A surface Zr atom (bonded to 6 O, and to O of the adsorbate; 1.8 Å below the adsorbate-free surface's top heavy atom) beside the adsorbed product of the step OH* + MeSO3H → O3SMe* + H2O on hydroxylated monoclinic ZrO2(-111) surface (4.5 bridging OH/nm²) (0.75 nm⁻² coverage) was studied in HSE06 ΔSCF on r2SCAN+rVV10 geometries (remark: its lab check passed, but had no case like this; the product may have lower forms; less sure for a transition metal in a compound), where its Zr 3d5/2 CLS relative to the substrate component equals 0.25 eV.

An O atom (bonded to 2 In and 2 Ga at 1.86 to 2.61 Å) in amorphous-phase InGaZnO4 (melt-quench model no. 5, without defects) was studied in DFT-r2SCAN (remark: such values missed their lab check; a learned potential made the glass), where its ¹⁷O quadrupole coupling constant (C_Q) equals 4.55 MHz and its asymmetry parameter of the nuclear quadrupole interaction equals 0.66.

an interstitial O atom in a stack of amorphous SiO2 between two Ru(0001) electrodes, with 1.1 excess O atoms per nm² (electrode side of interface 1, 3.5 Å from the interface, 10.5×10¹³ /cm²) was studied in DFT-HSE06 (remark: one site in one model; run without spin), where its Bader charge on O equals -1.00 e.

the reaction Co(acac)2(g) + SiHCl3(g) + 2 H2(g) → CoSi(s) + 2 CH3CCH(g) + C2H4(g) + 2 CO(g) + 3 HCl(g) + 2 H2O(g) (acac: acetylacetonate) was studied in RPBE//rev-vdW-DF2 (remark: this method missed its lab check, putting depositions too far uphill), where its electronic energy change of the reaction, ΔE equals 5.78 eV, its Gibbs free energy of reaction at 200 °C and 1 bar partial pressure of each gas equals 0.76 eV, its Gibbs free energy of reaction at 300 °C and 1 bar partial pressure of each gas equals -0.22 eV and its Gibbs free energy of reaction at 400 °C and 1 bar partial pressure of each gas equals -1.18 eV.

Within RPBE-D3//r2SCAN+rVV10, tBuNHNH2 adsorbed on hydroxylated α-Al2O3(0001), with 15.3 bridging OH per nm² (non-dissociative adsorption, θ = 0.73 nm⁻²) (remark: not checked against measurements) is found to have an adsorbate binding energy Eb (more negative = stronger binding) of -0.90 eV.

Within ωB97M-V/SMD//B3LYP-D4, the second transition state in the aqueous cleavage of the Si-Si bond of SiHF2-SiH3 (a cluster model of silicon) by HF (3 further explicit waters, etchant at 1 mol/L, associative path; at this point: Si-Si breaks and H transfer) is found to have a Wiberg bond order between the central Si and the leaving Si of 0.27, an IAO-derived charge of the silicon center of 1.75 e and an intrinsic atomic orbital (IAO) charge of the departing silicon of -0.17 e.

the gas-phase dissociative ionization e⁻ + GaMe2(NCO) → GaMe(NCO) + CH3⁺ + 2 e⁻ was studied in r2SCAN-D4//ωB97X-D3(BJ) (remark: not checked against measurements), where its 0 K thermochemical limit for the reaction equals 13.10 eV.

the gas-phase ion-pair formation e⁻ + Mo(CO)(NH3) → Mo(CO)⁻ + NH3⁺ + e⁻ was studied in r2SCAN-D4//ωB97X-D3(BJ) (remark: not checked against measurements; a ground state's spin is unsure), where its 0 K thermochemical limit for the reaction equals 10.32 eV.

One Ar atom in hydrogenated amorphous silicon carbonitride (SiCN:H) with 39% H (modelled as Si36N22C28H54) (at one cell's lowest site, centred 2.23 Å from the nearest atom of the undisturbed glass, closest contact Ar to H 2.72 Å) was studied in rev-vdW-DF2 on r2SCAN+rVV10 geometries (remark: not checked against measurements; the glass is a bond-switching model), where its solution energy E_sol (gas-phase reference, negative = bound) equals -0.12 eV.

An In atom (bonded to 6 O at 2.07 to 2.30 Å) in amorphous multicomponent oxide with In, Ga and Zn cations in a mole ratio of 5:1:6 (melt-quench model no. 1, without defects) was studied in r2SCAN with semicore states (remark: such values missed their lab check, which had only other elements; a learned potential made the glass), where its ¹¹⁵In NMR quadrupolar coupling parameter C_Q equals 208 MHz.

[Cu(C2HO4)(H2O)5]⁺ in aqueous solution (octahedral, doublet, ligand bound by 1 carboxyl O, protonated at carboxyl O; ligand, in any protonation state: oxalate) was studied in B3LYP-D4/C-PCM with no outer waters, where its Cu–O_carboxyl bond distance equals 1.983 Å, its min. Cu–water bond length equals 2.023 Å and its largest Cu–Ow bond distance equals 2.346 Å.

NF3 adsorbed on the bare (110) facet of W (non-dissociative adsorption, θ = 0.88 nm⁻²) was studied in r2SCAN+rVV10 (remark: at best metastable, as a reacted form is lower in r2SCAN+rVV10), where its net charge of the adsorbed species by Bader partitioning equals -0.18 e and its adsorption-induced work function change equals -0.22 eV.

Within r2SCAN + Boltzmann transport with a constant mean free path, Sr3Ir4Sn4 (I-43m) (r2SCAN structure) (remark: not checked against measurements) is found to have a transverse orbital magnetoresistance Δρ/ρ at Bλ = 100 T nm (averaged over three axes) of 2.2 %, a transverse orbital magnetoresistance Δρ/ρ at Bλ = 1000 T nm (averaged over three axes) of 74 %, a longitudinal orbital MR (three-axis average, field × mean free path = 100 T nm) of 1.5 % and a longitudinal orbital MR (three-axis average, field × mean free path = 1000 T nm) of 27 %.

interstitial O solute atom at the Σ27 asymmetric grain boundary of bcc Mo, (1 -4 1)/(-11 -4 5), 35.4° (number 64 of 87 candidate sites, most stable first, ranked by a machine-learned force field, solute areal density 0.79 nm⁻²) was studied in DFT-r2SCAN (remark: not checked against measurements; the solute changed the boundary's structure), where its energy of segregation from the most favorable bulk Mo site (negative for exothermic segregation) equals -1.26 eV.

a Co adatom on Pd(111) was studied in r2SCAN+rVV10 (remark: this method missed its lab check on metal adatoms; the slab's magnetism may be an artefact), where its atomic adsorption energy with respect to the isolated atom (negative means binding) equals -3.776 eV.

one Cu atom on free-standing monolayer 1H-WS2 with a vacancy of one W and three of its S neighbours (cut from the upper face) was studied in r2SCAN+rVV10 (remark: this method missed its lab check), where its E_ads at the most favorable site, referenced to the isolated atom, positive for binding equals 4.10 eV, its ETS (through-sheet penetration, free atom = 0) equals -4.03 eV, its ΔE at the most stable site vs. bulk Cu equals 0.03 eV, its energy change on moving one Cu atom from the bulk to the transition state for crossing the sheet equals 0.10 eV, its most favorable site energy, adatom on the perfect sheet as reference equals -2.65 eV and its energy at the through-sheet saddle point with respect to an adatom on the defect-free sheet equals -2.58 eV.

the gas-phase dissociative electron attachment e⁻ + Ru(Me-amd)2(CO)2 → Ru(Me-amd)2(CO)⁻ (rearranged) + CO (Me-amd: N,N'-dimethylacetamidinato) was studied in ωB97M-V//ωB97X-D3(BJ) (remark: not checked against measurements), where its 0 K thermochemical limit for the reaction equals 0.81 eV.

C2H4* on rutile TiO2(110) fluorinated with 5.2 on-top and 5.2 bridging F per nm² (non-dissociative adsorption, θ = 0.87 nm⁻²) was studied in r2SCAN+rVV10 (remark: the surface is metastable, as it has a lower form), where its net charge of the adsorbed species by Bader partitioning equals 0.04 e and its adsorbate-induced shift of the vacuum level equals -0.06 eV.

the gas-phase dissociative electron attachment e⁻ + CNMe → CH2NC + H⁻ (parent molecule: methyl isocyanide) was studied in B2GP-PLYP-D3(BJ)//ωB97X-D3(BJ) (remark: not checked against measurements), where its 0 K thermochemical limit for the reaction equals 3.47 eV.

Ru(acac)3 adsorbed on amorphous Si3N4 with 4.3 NH2 and 4.3 NH per nm² (coverage 0.43 per nm², intact) was studied in r2SCAN+rVV10 (remark: one small patch, and a learned potential made the glass; the surface is metastable, as it has a lower form), where its d_min(O_ads···H_surf), nonbonded equals 2.33 Å, its largest Δr(Ru–O) upon adsorption equals 0.035 Å, its largest Δr(C–O) upon adsorption equals 0.017 Å and its largest adsorption-induced change in C-C bond length equals -0.012 Å.

A substitutional Pt impurity (Pt_Si) in silicon (spin magnetic moments of 1 and 0 μB in charge states +1 and 0, respectively) was studied in DFT-HSE06 (remark: the spin is unsure; the carrier changes its orbital on the way; such barriers missed their lab check, and real ones can be far lower), where its Marcus barrier height for hole trapping at the defect with charge 0 equals 0.04 eV.

the gas-phase reaction BiMeCl2 → BiCl2 + Me was studied in a collision-limit estimate on ωB97M-V//PBE0-D3(BJ) (remark: not checked against measurements), where its upper-bound log10 k(p→∞) at 200 °C, with k in s⁻¹ equals -5.2, its upper-bound log10 k(p→∞) at 300 °C, with k in s⁻¹ equals -1.2 and its upper-bound log10 k(p→∞) at 400 °C, with k in s⁻¹ equals 1.6.

Within rev-vdW-DF2, BH3 over Ir(111) partly covered by a (2×2) O adlayer of one-quarter monolayer in fcc threefold hollows (coverage 0.98 per nm², reacted: split into B (on Ir and O), 2 × H (on Ir) and OH (with O from the surface, unbound), 3 B-H bonds opened) (remark: not checked against measurements; counts from the monomer, though the vapour can be largely dimers; other products may be lower) is found to have an adsorption energy of the reacted state relative to the gas-phase molecule (negative if exothermic) of -4.44 eV.

Within HSE06 ΔSCF on r2SCAN geometries, the nearest metal to an H on metal at an O vacancy holding one H (charge +1) in amorphous multicomponent oxide with In, Ga and Zn cations in a mole ratio of 1:4:1 (remark: not checked against measurements; a learned potential made the glass; without the cell's charged background, about 0.2 eV higher per unit of positive charge) is found to have an avg. ΔBE(Ga 2p) (5 Ga sites, vs. mean Ga BE of the defect-free film) of 0.06 eV, a minimum Ga 2p core-level shift (CLS) across 5 Ga sites, referenced to the mean Ga binding energy in the defect-free film of -0.34 eV and an Eb(Ga 2p, highest of 5 Ga sites) − Eb(Ga 2p, defect-free film mean) of 0.72 eV.